{"formula": "rhombohedral Li₃BaSr₂P₃", "sg": "R32, rhombohedral", "xc": "HSE06", "remark": "doubtful: it includes the strain energy of another functional's geometry", "mixing enthalpy with respect to P6̄m2 LiSrP and P6̄m2 LiBaP [meV atom⁻¹]": 6.672}